DFT results

intermetallic WIr₂Cu (space group I4/mmm) by r²SCAN -> formation energy -0.2 eV per atom
beryllium zinc selenide BeZn₂Se₃ (space group P3m1), under an applied pressure of 1 GPa by HISS -> calculated smallest direct gap 3.572 eV
intermetallic W₆MoSn (space group Pm3̄) by r2SCAN+SOC -> density of states within about 0.2 eV of the Fermi level 0.534 states/eV per atom
intermetallic Ni₂AgGa (space group I4/mmm) by PBEsol -> elastic Debye temperature 320.6 K
HfSi₃C₄ (space group P4̄m2) by TASK -> calculated band gap 1.1 eV
Ti₃Pt₃Ge₂Si (space group I4̄m2) by PBEsol -> bulk modulus 171 GPa
magnesium cadmium hafnium oxide Mg₅CdHfO₈ (space group Immm) by r2SCAN+D3(BJ) (remark: doubtful: it includes the strain energy of another functional's geometry) -> formation energy -2.8 eV per atom
Na2CdCl4 (space group Cmmm) by LAK -> volume 24 Å³ per atom
cesium lithium aluminum chloride Cs₂LiAlCl₆ (space group Fm3̄m) by r2SCAN+D4 -> calculated smallest direct gap 4.723 eV
cadmium mercury vanadium oxide CdHgVO₄ (space group Cm) by r2SCAN+D3(BJ) (remark: doubtful: it includes the strain energy of another functional's geometry) -> formation energy -1.6 eV per atom
CaLa2YRu (space group P4/mmm) by MACE-MPA-0 (machine-learned potential) -> lowest optical phonon at the zone centre (negative if imaginary) 26.18 cm⁻¹
Li₂ThGeSe₂S₂ (space group P2/m) by revTPSS (remark: doubtful: it includes the strain energy of another functional's geometry) -> energy of mixing from Li2ThGeSe4 and Li2ThGeS4 in the P2/m structure 27.70 meV/atom
sodium lithium antimonide Na₂LiSb (space group P6₃/mmc) by vdW-DF-cx -> bulk modulus 22 GPa
MgZn2SeTe2 (space group Imm2) by GLLB-SC -> calculated smallest direct gap 2.704 eV
PoAlGaO₄ (space group I4̄m2) by SCAN+rVV10 -> calculated band gap 1.2 eV
Hf₂SnSSe₅ (space group P3m1) by rVV10 -> hole mass (harmonic mean over directions) 0.292 m_e, shear modulus (Hill average) 20.44 GPa, Young's modulus (Hill average) 51.37 GPa, elastic constant C11 110.5 GPa, elastic constant C12 25.75 GPa